Calculated properties

compound; space group; system; functional; remark; result; experimental value
C15 TiCo2; -; As substituting for Ti, 1 out of 8; DFT-r2SCAN; doubtful: the cells may be in different spin or electronic states, so their differences needn't come from the stated change; average distance from the dopant site to its 16 nearest neighbors 2.808 angstrom; -
Cu7Al3 intermetallic; C2/m, #12; -; EAM (force field); -; "G_VRH 56.04 GPa; polycrystalline Young's modulus (Hill) 149.7 GPa; Poisson's ratio (Hill) 0.336; polycrystalline longitudinal elastic wave velocity v_l 5.632 km/s; shear sound speed (polycrystalline) 2.799 km/s; Debye temperature from elastic constants 406.1 K"; -
HfW3N2 (hafnium tungsten nitride); P4mm, #99; O substituting for N (next to 4 Hf and 2 W), 1 out of 8; DFT-PBEsol; -; D(E) averaged from about 0.4 eV below to about 0.4 eV above E_F 0.334 states/eV per atom; -
Hf4C3 (hafnium carbide); R-3m, #166; (11-20) facet, film 4.9 angstroms in thickness; DFT-HSE06; -; computed band gap E_g 0.00 eV; -
CaCrF5 (calcium chromium fluoride); C2/m, #12; Mn substituting for Cr (site 1 of 2), 1 out of 4; DFT-r2SCAN; doubtful: two programs disagree under PBEsol; computed HOMO-LUMO gap 1.367 eV; -
K2H2FeOF5; C2/c, #15; neutral F monovacancy (site 3 of 3), 44-atom simulation cell; HISS; -; "computed max. energy gap near E_F 1.403 eV; computed HOMO-LUMO gap 1.249 eV; total spin magnetic moment of the cell 19 μB; highest spin moment of any atom 4.304 μB"; -
Hf2VC3 (hafnium vanadium carbide); I4/mmm, #139; -; r2SCAN+SOC; doubtful: it includes the strain energy of another functional's geometry; E_f -0.82 eV atom⁻¹; -
Y2PdGa7; C222; Hf substituting for Y, 1 in 6; r2SCAN+rVV10+SOC; -; D(E) averaged from about 0.4 eV below to about 0.4 eV above E_F 0.305 states/eV per atom; -
cobalt(II) fluorosulfate (CoS2O6F2); P-3, #147; -; HISS; -; highest spin moment of any atom 2.749 μB; -
CaAg2S2; P-3m1; (11-20) surface, 4.1 Å film; DFT-r2SCAN; -; ionization energy 4.87 eV; -
Zr3S2Te2Se2; P1, #1; -; rev-vdW-DF2; -; "D(E) averaged from about 0.4 eV below to about 0.4 eV above E_F 0.182 states/eV per atom; mixing energy relative to Zr3S2Se4 and Zr3S2Te4 in the R3 structure 9.312 meV/atom"; -
Ta2Ru5As (tantalum ruthenium arsenide); Pbam, #55; -; SCAN+rVV10; -; D(E) averaged from about 0.4 eV below to about 0.4 eV above E_F 0.432 states/eV per atom; -
AgCu2Al intermetallic; P4mm, #99; (110) facet, film 6.5 angstroms in thickness; DFT-HSE06; doubtful: the k-mesh, or the interpolation on it, may be too coarse; work function Φ 4.62 eV; -
LaRh2NiB; P2/m; Co substituting for Ni, 1 in 6; WC; doubtful: it includes the strain energy of another functional's geometry; energy of substitution 0.30 eV; -
Ba2Rh; P-3m1; neutral C interstitial, 36-atom cell; DFT-r2SCAN; -; D(E) averaged from about 0.4 eV below to about 0.4 eV above E_F 0.582 states/eV per atom; -
Ni6Cu5Al intermetallic; Immm, #71; -; MACE-MPA-0 (machine-learned potential); -; cell volume per atom 11.5 A^3/atom; -
InBNP; Cm; (010) surface, 4.5 Å film; DFT-r2SCAN; -; ionization energy 4.84 eV; -
Mg6AgAl intermetallic; I4/mmm, #139; (100) facet, film 8.9 angstroms in thickness; DFT-PBEsol; doubtful; D(E) averaged from about 0.2 eV below to about 0.2 eV above E_F 0.366 states/eV per atom; -
BaPdSi3 (barium palladium silicide); I4mm, #107; (100) facet, film 4.4 angstroms in thickness; DFT-r2SCAN; -; work function Φ 3.42 eV; -
Ta7Mo; P2/m; W substituting for Ta (site 2 of 4), 1 in 28; rev-vdW-DF2; -; D(E) averaged from about 0.4 eV below to about 0.4 eV above E_F 1.192 states/eV per atom; -
BaPdO3 (barium palladium oxide); C2/m, #12; (010) facet, film 8.4 angstroms in thickness; HISS; doubtful: it includes the strain energy of another functional's geometry; surface energy σ 0.80 J m⁻²; -
Sc6GeSe2S3; C2/m, #12; (010) facet, film 11.2 angstroms in thickness; DFT-HSE06; doubtful: it includes the strain energy of another functional's geometry; surface energy σ 0.88 J m⁻²; -
RuPtP (ruthenium platinum phosphide); -; (110)-oriented film, thickness ≈ 8 Å; DFT-PBEsol; -; D(E) averaged from about 0.2 eV below to about 0.2 eV above E_F 0.543 states/eV per atom; -
scheelite-type lutetium orthovanadate; I41/a, #88; -; DFT-HSE06; -; computed band gap E_g 4.13 eV; LuVO4 (I41/amd): band gap = 3.8 eV (single crystal)
NaAg3HfS4 (sodium silver hafnium sulfide); P-43m, #215; Hg substituting for Na, 1 out of 4; DFT-r2SCAN; -; energy of substitution 3.31 eV; -
AgAl3As2Te2; P-4m2, #115; Cu substituting for Ag, 1 out of 4; r2SCAN+D4; doubtful: it includes the strain energy of another functional's geometry; energy of substitution 0.05 eV; -
HfTa4Nb2C7; P-1; neutral Hf-on-Nb antisite, 28-atom cell, from the pure elements; DFT-HSE06; doubtful: it includes the strain energy of another functional's geometry; formation energy E_f -0.87 eV; -
Hf2GaN (hafnium gallium nitride); R3m, #160; neutral antisite Ga on the Hf sublattice (site 1 of 2), 28-atom simulation cell; DFT-HSE06; -; D(E) averaged from about 0.4 eV below to about 0.4 eV above E_F 0.280 states/eV per atom; -
ZrZn3 intermetallic; P63/mmc, #194; (0001) facet, film 10.8 angstroms in thickness; MS-B86bl; doubtful: it includes the strain energy of another functional's geometry; surface energy σ 1.49 J m⁻²; -
Au2AgSn intermetallic; P4/mmm, #123; Pd substituting for Ag, 1 out of 8; DFT-r2SCAN; -; energy of substitution -0.49 eV; -
Na2PdSe2 (sodium palladium selenide); Cmc21, #36; (100) facet, film 5.5 angstroms in thickness; optB88-vdW; -; work function Φ 4.20 eV; -
germanium phosphide (GeP); -; Se substituting for P in a sheet, 1 out of 24; DFT-HSE06; doubtful; work function Φ 4.09 eV; -